First-principles data

1. Ba4Ni2Ga2O9 (space group Fmmm): DFT (r2SCAN) maximum local spin moment 1.280 Bohr magnetons
2. GaRu3C (space group Pm-3m), same cell size and shape as ZrRu3C: PET-OMat-S (machine-learned potential) bulk elastic modulus 192 GPa